α-cristobalite SiO2(101) surface with 4.9 single silanol groups/nm², reaction O-AlMe2* + Me2NNH2 → O-AlMe(NHNMe2)* + CH4 (co-reactant's ligand exchange; following O-H* + AlMe3 → O-AlMe2* + CH4; the grafted Al is bonded to one O and one OH of the surface), periodic cell with a 1.63 nm² cross section by r2SCAN+rVV10 (remark: not checked against measurements) → ΔE_rxn (separated reactants → separated products, best site found) -1.52 eV, E(adsorbed products before desorption) − E(separated reactants) -1.00 eV
elementary step C6H6* + O* → cyclo-CCHCHCHCHCH* + OH* over Rh(100) by RPBE//rev-vdW-DF2 (remark: not checked against measurements) → reaction energy relative to isolated adsorbed species, without coadsorbate interactions 0.81 eV
HCN(a) → CH(a) + N(a) on RuAl(110)-Al/Ru by RPBE//rev-vdW-DF2 (remark: not checked against measurements) → reaction energy relative to isolated adsorbed species, without coadsorbate interactions -0.38 eV
(2×1)-reconstructed Si(100) surface with each dimer atom capped by a single Br, etch step (*Si)2SiBr2 + H2O(g) → (*Si)SiBr2(OH) + *SiH (H2O breaking the Si-Si back bond; once the site has reacted with 1 Br2), periodic slab with a lateral area of 1.18 nm² by HSE06-D3(BJ)//r2SCAN+rVV10 (remark: not checked against measurements; includes the strain of a crowded layer; one ligand starts as a bridge to another atom; other bonds change too) → energy change on forming the product from the separated reactants -1.26 eV
Ir(cod)(Cp)* + O* → Ir(cyclo-CCH2CH2CHCHCH2CH2CH)(Cp)* + OH* step on Ir(211), cod: 1,5-cyclooctadiene by RPBE//rev-vdW-DF2 (remark: this method puts whole depositions too far uphill; an adsorbate's ring lies on the surface, and has nearly left its metal) → reaction energy relative to isolated adsorbed species, without coadsorbate interactions -0.77 eV
elementary step HCOOH* → HCOO* + H* on (CH3)3CN-covered Mo(110) with 1.7 preadsorbed (CH3)3CN per nm², simulation cell of 1.75 nm² in the surface plane by optB88-vdW//rev-vdW-DF2 (remark: not checked against measurements) → reaction energy relative to isolated adsorbed species, without coadsorbate interactions -1.24 eV
the reaction Al(hfac)Cl2* → Al(hfac)Cl* + Cl* on Al/Cu-terminated η2-CuAl(001) (axes b < c < a), hfac: hexafluoroacetylacetonate by optB88-vdW//rev-vdW-DF2 (remark: this method puts whole depositions too far uphill) → reaction energy relative to isolated adsorbed species, without coadsorbate interactions -0.29 eV
dissociation of adsorbed CH3CH2I into adsorbed C2H5 and I on Cl-precovered Ru(0001) (5.9 Cl atoms per nm²), simulation cell of 1.02 nm² in the surface plane by r2SCAN+rVV10//rev-vdW-DF2 (remark: not checked against measurements) → reaction energy relative to isolated adsorbed species, without coadsorbate interactions -0.94 eV
reaction Al(N(CH3)2)* + H* → Al* + HN(CH3)2* on Al-terminated NiAl(100) by optB88-vdW//rev-vdW-DF2 (remark: this method puts whole depositions too far uphill) → reaction energy relative to isolated adsorbed species, without coadsorbate interactions 0.25 eV